DFT results

According to scalar-relativistic CCSD(T), an isolated neutral Ti–V atom pair (b = 0 trajectory on the lowest electronic state found, as a function of relative translational energy) (remark: not checked against measurements; less sure, as one determinant describes the pair poorly) has a classical turning point at 1 eV of 1.510 Å and a classical turning point at 3 eV of 1.435 Å.
At the r²SCAN level, a complex of an Y substitutional on Hf and an interstitial H atom (Y(Hf)–H(i)) in hafnium orthosilicate (space group I41/amd, no. 141) (charge 0, C1 symmetry, atom: the defect's H, with 1 O and 1 Y as neighbours) shows an on-site IFC along the stiffest principal axis (rest of the lattice fixed) of 37.4 eV/Å², an on-site force constant along the intermediate principal axis (all other atoms fixed) of 4.84 eV/Å², an on-site IFC (softest axis, other atoms fixed) of 2.27 eV/Å² and a ΔZPE (H − D, harmonic approximation) of 90 meV.
According to scalar-relativistic r²SCAN, an isolated neutral Na–Lu atom pair (lowest of the calculated electronic states) has a gap from the lowest to the next electron configuration found with the atoms 1.1 Å apart of 0.52 eV, a gap from the lowest to the next electron configuration found with the atoms 1.2 Å apart of 0.35 eV, a gap from the lowest to the next electron configuration found with the atoms 1.3 Å apart of 0.11 eV, a gap from the lowest to the next electron configuration found with the atoms 1.4 Å apart of 0.05 eV, a gap from the lowest to the next electron configuration found with the atoms 1.5 Å apart of 0.08 eV and a gap from the lowest to the next electron configuration found with the atoms 1.6 Å apart of 0.32 eV.
At the HSE06 (partly with r²SCAN force constants) + T-matrix and Boltzmann transport level, a Ca substitutional on C (CaC) in zinc-blende silicon carbide (defect charge +3, spin moment 1 μB, off-site Ca configuration, n_def = 1×10²⁰ cm⁻³, scattering by free carriers excluded) (remark: the same calculation in r2SCAN missed its lab check on dopants that give free carriers; the defect's scattering is probably a little low; leaves out scattering by the defect's spin or reorientation; may not be converged in the phonon mesh; from a small supercell, whose images affect the defect strongly) shows a κ_lat at 300 K with the defect modeled as a pure force-constant perturbation of 174 W/(m·K).
At the optB88-vdW//rev-vdW-DF2 level, the reaction Al(hfac)(CH3)2* → Al(hfac)(CH3)* + CH3* on Cu(111) (hfac: hexafluoroacetylacetonate) (remark: this method puts whole depositions too far uphill) shows a reaction energy relative to isolated adsorbed species, without coadsorbate interactions of -0.02 eV.
At the transition-state theory on rev-vdW-DF2//r²SCAN+rVV10 level, the reaction [C2H3O2]* + Ru(tmm)(CO)3 → [C2H3O2]Ru(tmm)(CO)2* + CO (Ru(tmm)(CO)3 = tricarbonyl(trimethylenemethane)ruthenium) at a full inhibitor layer of acetic acid (bound by AcOH + OH* → C2H3O2* + H2O; 4.1 per nm²), less one molecule per cell, on amorphous TiO2 with 4.1 OH per nm² (1.46 nm² cell, gas at 10 Pa) (remark: not checked against measurements; an unconfirmed saddle; one patch of a glass that a learned potential made; with estimated vibrations) shows a log10 of the net rate per site in s⁻¹ at 150 °C, ignoring competing reactions of -17.2, a log10 of the net rate per site in s⁻¹ at 250 °C, ignoring competing reactions of -14.2 and a log10 of the net rate per site in s⁻¹ at 350 °C, ignoring competing reactions of -12.1.
According to rev-vdW-DF2, OH/NbSi2(10-12) adlayer system with Si termination (1.53 nm² surface supercell) (remark: the surface itself rearranges; at best metastable in rev-vdW-DF2; lies above a mixture of thinner and denser layers in rev-vdW-DF2; may be far too high, as forms that rebuild the surface were set aside) has a work function at a coverage of 15.6 per nm² of 3.54 eV and a Δq_Bader per adsorbate (mean, negative for electron gain) at 15.6 nm⁻² of -0.80 e.
According to PBE0-D3(BJ)//ωB97X-D3(BJ), the gas-phase ion-pair formation e⁻ + AlMe3(SMe2) → AlMe2(SMe2)⁺ + CH3⁻ + e⁻ (remark: not checked against measurements) has a thermochemical onset at 0 K of 8.46 eV.